Simulation summary

When triclinic Co$_{2}$Rh$_{4}$Ni$_{5}$ (No. 2) is calculated with HSE06 (remark: doubtful: it includes the strain energy of another functional's geometry), the energy of mixing from Rh6Ni5 and Co6Ni5 in the P-1 structure is -34.43 meV/atom.